Task: estimate the r2SCAN result for triclinic Cs₄SSeTe₄Tl₄ [No. 2].
Answer: mean distance from Se to its 2 nearest neighbours 2.735 Å

Task: estimate the HSE06 result for orthorhombic Ga₈S₈SeTe₃ [No. 25].
Answer: mean distance from Se to its 2 nearest neighbours 2.366 Å

Q: What does r2SCAN give for orthorhombic Au₄Bi₄O₄S₃Se [No. 44]?
A: The mean distance from Se to its 2 nearest neighbours is 2.501 Å.